First-principles data

## Sr17Cu18CdP18 (P-3m1)
DFT-HSE06 results
magnetic moment: 0.00 Bohr magnetons per atom

## Ti3Cu4 (I4/mmm)
DFT-r2SCAN results
remark: the magnetic order is undecided
magnetic moment: 0.07 Bohr magnetons per atom

## La16Ni7MnIr8O48 (P-1)
r²SCAN+U results
remark: the magnetic order is undecided
magnetic moment: 0.09 Bohr magnetons per atom

## MgZnTeS (P3m1)
r²SCAN+rVV10 results
magnetic moment: 0.00 Bohr magnetons per atom

## α-La2W2O9
DFT-r2SCAN results
magnetic moment: 0.00 Bohr magnetons per atom

## ZrS5 (Cmcm)
rev-vdW-DF2 results
magnetic moment: 0.00 Bohr magnetons per atom

## PtSi3P2 (P1)
r²SCAN+rVV10 results
magnetic moment: 0.00 Bohr magnetons per atom

## Tb4Pt3Zn (Pm)
DFT-r2SCAN results
remark: 4f moments left out
magnetic moment: 0.00 Bohr magnetons per atom

## ZrNi2Al5 (I4/mmm)
DFT-r2SCAN results
magnetic moment: 0.00 Bohr magnetons per atom

## Pd6Ag3Te (P2_1/m)
DFT-PBEsol results
magnetic moment: 0.00 Bohr magnetons per atom

## Y8Sc18GaN27 (P3m1)
DFT-HSE06 results
magnetic moment: 0.00 Bohr magnetons per atom

## Sc4HfN5 (Immm)
DFT-PBEsol results
magnetic moment: 0.00 Bohr magnetons per atom

## Cu13Si2 (P-1)
DFT-r2SCAN results
magnetic moment: 0.00 Bohr magnetons per atom

## Cs3As2Br9 (P-3m1)
r²SCAN+rVV10 results
magnetic moment: 0.00 Bohr magnetons per atom

## murashkoite (FeP)
DFT-r2SCAN results
magnetic moment: 0.00 Bohr magnetons per atom

## 2H-LiNbSe2
DFT-r2SCAN results
magnetic moment: 0.00 Bohr magnetons per atom